HfSSe (P3̄m1), pressurized to 8 GPa
functional: PBE+D3(BJ)
lattice constant a: 3.528 Å
lattice constant c: 11.05 Å
density: 8.074 g/cm³
mean distance to the nearest neighbour: 2.561 Å
shortest distance from S to its first shell of neighbours: 2.510 Å
longest distance from S to its first shell of neighbours: 2.510 Å
observed: HfSSe (CdI2 type, P-3m1) at ambient pressure: a = 3.694 Å

γ-InSe (R3m)
functional: PBE+D3(BJ)
lattice constant a: 4.038 Å
lattice constant c: 24.92 Å
density: 5.487 g/cm³
mean distance to the nearest neighbour: 2.662 Å
observed: a = 4.002, c = 24.961 Å (γ, single crystal), density 5.59 g/cm³ (rhombohedral)

Cs2AgSbI6 (P4/mmm), at 4 GPa
functional: PBE
lattice constant a: 5.805 Å
lattice constant c: 11.42 Å
density: 5.426 g/cm³
mean distance to the nearest neighbour: 3.079 Å
shortest distance from Sb to its first shell of neighbours: 2.895 Å
longest distance from Sb to its first shell of neighbours: 2.902 Å

TiNb₂N₃ (Immm), +2% uniaxial deformation along [001]
functional: PBE
lattice constant a: 3.034 Å
lattice constant b: 4.355 Å
lattice constant c: 9.520 Å
density: 7.278 g/cm³
mean distance to the nearest neighbour: 2.150 Å
shortest distance from Nb to its first shell of neighbours: 2.185 Å